Calculations on GaAs (F-43m) with Zn on 6.25% of the Ga sites (1.4×10²¹ cm⁻³) (periodic array of neutral dopants, at the undoped r2SCAN lattice, no spin-orbit coupling) with HSE06 on r2SCAN geometries (remark: not checked against measurements) yield a Fermi level below the valence band edge (undoped host with as many holes in rigid bands) of 0.354 eV and a density of states at the Fermi level (undoped host with as many holes in rigid bands) of 6.2e+21 per eV per cm³. Calculations on the reaction IrF6* + SiCl3* → IrF5* + SiCl3F* on Si-terminated IrSi(011) (axes b < a < c) with optB88-vdW//rev-vdW-DF2 (remark: the same calculation in rev-vdW-DF2 missed its lab check; only an estimate, as no saddle converged; further bonds break past the saddle) yield an activation barrier from the separately adsorbed reactants of 0.14 eV. Calculations on the monocation [Ga(HO2)2(H2O)4]⁺ in water solution (octahedral, singlet, ligand bound by 2 O, protonated at O ×2; ligand, in any protonation state: peroxide) with ωB97M-V/SMD//B3LYP-D4 with 12 explicit outer waters yield a total intrinsic atomic orbital charge on the outer waters of 0.44 e. Calculations on SiI2OC(CH3)(CHC(CH3)(O)) adsorbed on Ru/Si-terminated CsCl-type RuSi(110) with rev-vdW-DF2 yield a shortest bond from adsorbate O to surface Ru of 2.17 Å, a shortest bond from adsorbate C to surface Ru of 2.20 Å, a shortest bond from adsorbate Si to surface Ru of 2.34 Å, a shortest bond from adsorbate I to surface Ru of 2.81 Å, a longest C-C bond length within the adsorbate of 1.51 Å and a longest C-O bond length within the adsorbate of 1.39 Å.